DFT results

- a-InGaZnO4 cooled at a rate of 3 × 10¹² K/s, metal atom (of those within 4 Å) whose 1s level changes most at an O vacancy (charge +2): HSE06 ΔSCF on r²SCAN geometries (remark: not checked against measurements; a learned potential made the glass; without the cell's charged background, about 0.2 eV higher per unit of positive charge; some sites include a lasting rearrangement of the glass) lower end of the range of Zn 2p binding-energy shifts ΔE_b at 11 Zn sites (zero at the Zn mean of the film without defects) 0.30 eV, highest zinc 2p binding-energy shift among the 11 sites occupied by zinc, with that element's mean in the defect-free film taken as zero 1.26 eV, Zn 2p XPS binding-energy shift from the element's average in the defect-free film (mean over the 4 sites 3-fold coordinated by O) 1.07 eV, Zn 2p XPS binding-energy shift from the element's average in the defect-free film (mean over the 7 sites 4-fold coordinated by O) 0.60 eV